Simulation summary

When SnMoSe3Te [Pm] is calculated with DFT-LDA, the cell volume per atom is 23.8 A^3/atom. We ran vdW-DF-C09 on HfPt2S3Se3 [Cm] and found that its harmonic mean of the directional hole effective masses is 0.319 m_0.